When the vapor-phase elimination of atomic F from MoF2Cl3 to give MoFCl3 is calculated with PBE0-D3(BJ)//ωB97X-D3(BJ) (remark: not checked against measurements), the bond dissociation energy D_0 is 3.43 eV. We ran PBE0-D3(BJ)//ωB97X-D3(BJ) on the gas-phase dissociative electron attachment e⁻ + AlMe2(NMe3) → AlMe(NMe3) + CH3⁻ (remark: not checked against measurements) and found that its 0 K thermochemical threshold energy is 2.46 eV. When MoF6 adsorbed on bare copper(100) (1.01 nm² cell) is calculated with optB88-vdW//r2SCAN+rVV10 (remark: not checked against measurements), the molecular E_ads, negative for exothermic adsorption is -1.35 eV. When the platinum-fluorine pair (Pt_Si–F_i) in Si (charge 0, spin 1/2, about Cs symmetry, nucleus: Si with 4 Si at 2.34 to 2.37 Å, 4.02 Å from the atom with the most spin, mean of 2 alike) is calculated with PBEsol on HSE06 geometries (remark: not a gapped ground state in this method; sensitive to the k-mesh), the N↑ − N↓ in the atom's Voronoi cell is 0.019 electrons. When the AbA BcB AbA polytype of 3-layer MoSe2 (sites lettered from the bottom, anions in capitals, doped by two symmetric gates, carriers at 300 K, atoms held fixed) is calculated with r2SCAN+rVV10 (remark: not checked against measurements), the fraction of holes in layer 1 from the bottom at p = 0.3×10¹³ cm⁻² is 0.20, the fraction of holes in layer 2 from the bottom at p = 0.3×10¹³ cm⁻² is 0.61, the fraction of holes in layer 3 from the bottom at p = 0.3×10¹³ cm⁻² is 0.20, the share of the conduction electrons in layer 1 from the bottom at n2D = 0.3×10¹³ cm⁻² is 0.31, the share of the conduction electrons in layer 2 from the bottom at n2D = 0.3×10¹³ cm⁻² is 0.38 and the share of the conduction electrons in layer 3 from the bottom at n2D = 0.3×10¹³ cm⁻² is 0.31. When gaseous ZrEt⁻ (triplet, anion of: ethylzirconium) is calculated with ωB97X-D3(BJ), the net Hirshfeld charge on the Zr atom is -0.56 e, the q_Hirshfeld(Et) is -0.44 e, the net Hirshfeld spin population at the Zr site is 1.94 and the Hirshfeld spin population summed over the atoms of the ethyl ligand is 0.06. When Mo(CO)6 adsorbed on a full inhibitor layer of ethanol (bound by EtOH → C2H5O* + ½ H2; 6.7 per nm²), less one molecule per cell, on bare tungsten(110) (1.48 nm² cell) is calculated with r2SCAN+rVV10 (remark: not checked against measurements; the reference layer relaxed to a lower form), the molecular E_ads, negative for exothermic adsorption is -0.40 eV. When an O atom (bonded to 3 In; to 3 In and 1 Ga without the defect; 2.63 Å from the defect) at an O vacancy holding one H (charge -1; as H on metal; the missing O was bonded to 2 In and 2 Zn; nearest metals In at 2.2 Å, In at 2.2 Å, Zn at 2.5 Å, Zn at 2.9 Å and Zn at 3.0 Å) in amorphous multicomponent oxide with In, Ga and Zn cations in a mole ratio of 2:1:2 is calculated with HSE06 on r2SCAN geometries (remark: such values missed their lab check; a learned potential made the glass; it may ionize in a larger cell; metals trap two of the electrons, and in HSE06 such forms are almost never as stable as charge +1; includes a lasting rearrangement of the glass; the sign means little, as η is near 1), the nuclear quadrupole coupling constant C_Q of ¹⁷O is 3.40 MHz.